At the HSE06+BSE level, trigonal sodium zirconium fluoride Na2ZrF6 in P-31m, #162 shows a binding energy of the lowest zero-momentum exciton of 3.810 eV, a lowest bright exciton energy of 6.096 eV and a real part of the complex refractive index at 589 nm with excitonic effects of 1.525.
At the optB88-vdW level, trigonal Cu-Ga compound Cu2Ga3 in P-3m1, #164 (remark: without LO-TO splitting) shows an ω_max(Γ) of 217 cm-1.
At the PBEsol level, monoclinic Au1 La1 O1 S2 in P2_1, #4 shows a K0 of 56 GPa.
At the PET-MAD-S 1.6+D3(BJ) (machine-learned potential) level, orthorhombic gallium aluminum arsenide Ga2AlAs3 in C222, #21 shows a K0 of 69 GPa.
According to PBEsol, rhombohedral lithium samarium sulfide LiSmS2 in R-3m, #166 ([0001], [11-20] shear strain component = +1.12%) (remark: without LO-TO splitting) has an ω_max(Γ) of 265 cm-1.
According to PBEsol+DMFT, monoclinic Co-Pt-Cu compound CoPt2Cu in C2/m, #12 has a maximum long-time d-shell magnetic moment in the paramagnetic phase of 1.739 μB and a max. d-shell μ_inst of 1.927 μB.
At the MS-PBEl level, rhombohedral Ge2 Sb2 Sn1 Te6 in R3m, #160 shows a DOS near EF (about ±0.4 eV) of 0.250 states/eV per atom.
At the r²SCAN level, Lu3C in Immm (remark: without LO-TO splitting) shows an ω_max(Γ) of 404 cm-1.
At the AM05 level, hexagonal Hf-Al compound Hf2Al in P6_3/mmc, #194 (at the lattice parameters of Nb2Al) shows a DOS near EF (about ±0.2 eV) of 0.784 states/eV per atom.
According to HSE12s, tetragonal lanthanum gold zinc boride LaAu2Zn2B in P4/mmm, #123 has a calculated E_gap of 0.00 eV.
According to SG4, trigonal S2 Se2 Ti1 W1 in P-3m1, #164 (P = 6 GPa) has a DOS near EF (about ±0.2 eV) of 0.320 states/eV per atom.
According to r²SCAN, rhombohedral Ru-Ni-Ag compound RuNi2Ag in R-3m, #166 has a DOS near EF (about ±0.2 eV) of 1.045 states/eV per atom and an average Fermi velocity of 3.425 10⁵ m/s.
According to PET-OMAD-S (machine-learned potential), rhombohedral calcium lanthanum bismuth telluride CaLaBiTe in R3m, #160 has a minimum optical phonon frequency ω_min at the Γ point (imaginary modes negative) of 80.57 cm-1.
At the HSE06 level, MgAu2AgAl2 in P-3m1 shows a calculated E_gap of 0.00 eV.
At the HSE06 level, monoclinic gold copper oxide AuCu3O2 in P2, #3 shows a ΔHf of -0.34 eV per atom.
At the r²SCAN level, orthorhombic Mg-Cd-In-Bi compound MgCdInBi in Pmmm, #47 (uniaxially strained by -1.6% along [001]) (remark: without LO-TO splitting) shows an ω_max(Γ) of 168 cm-1.
According to B3LYP+SOC, cubic ordered Hg0.25Zn0.75Te in P-43m, #215 has a minimum optical phonon frequency ω_min at the Γ point (imaginary modes negative) of 37.55 cm-1.
According to PBEsol, orthorhombic Cd1 Hg3 S1 Te3 in Amm2, #38 (ε_biax = +1.6% in the (001) plane) (remark: without LO-TO splitting) has an ω_max(Γ) of 218 cm-1.
According to HSE06, rhombohedral zirconium platinum nickel germanide Zr2PtNiGe2 in R3m, #160 has a ΔHf of -1.03 eV per atom.
According to LDA, hexagonal Mn-Ga-Al compound MnGa2Al6 in P-62m, #189 has a DOS near EF (about ±0.2 eV) of 0.337 states/eV per atom.
According to HSE06, trigonal beryllium zinc telluride BeZn2Te3 in P3m1, #156 (remark: without LO-TO splitting) has an ω_max(Γ) of 472 cm-1.
At the r2SCAN+rVV10 level, trigonal Ge1 S2 Zn1 in P3m1, #156 shows a ΔHf of -0.58 eV per atom.
At the PBEsol level, rhombohedral indium scandium aluminum nitride InScAl3N5 in R3m, #160 (uniaxially strained by -2.4% along [0001]) shows a minimum optical phonon frequency ω_min at the Γ point (imaginary modes negative) of 66.43 cm-1, an orientationally averaged electronic relative permittivity εr,∞ of 5.743, a directionally averaged long-wavelength refractive index of 2.397 and a ne − no of -0.051.
According to HSE06, tetragonal barium hafnium tantalum oxide Ba2HfTaO6 in P4/mmm, #123 has a DOS near EF (about ±0.2 eV) of 0.217 states/eV per atom.
At the r²SCAN level, orthorhombic barium calcium niobium boride BaCaNb2B8 in Immm, #71 shows an average distance d_avg from Ba to the 12 nearest atoms of 2.973 Å.
At the PET-MAD-S 1.6 (machine-learned potential) level, Pt4Sn in I4/m shows a minimum optical phonon frequency ω_min at the Γ point (imaginary modes negative) of 81.58 cm-1.
According to AM05, Ca2AuSb in P4/mmm has a minimum optical phonon frequency ω_min at the Γ point (imaginary modes negative) of 38.38 cm-1.
According to OFR2, orthorhombic Co6 Ge1 Si2 Zn3 in Cmmm, #65 has a DOS near EF (about ±0.4 eV) of 0.553 states/eV per atom.
At the r²SCAN level, rhombohedral Cl6 Ge1 K2 Zn1 in R3, #146 shows an average volume per atom of 31.8 Å³/atom.
According to PET-OMat-S (machine-learned potential), cubic Ti-Ru-Ir-Al compound TiRuIrAl in F-43m, #216 has an average volume per atom of 14.2 Å³/atom.
At the PBEsol level, tetragonal Nb-Au-Al compound NbAuAl2 in P4/mmm, #123 (ε_biax = +1% in the (100) plane) shows an average volume per atom of 16.1 Å³/atom.
At the MACE-MPA-0 (machine-learned potential) level, monoclinic Al3 As3 In1 Sb1 in Pm, #6 shows a K0 of 63 GPa.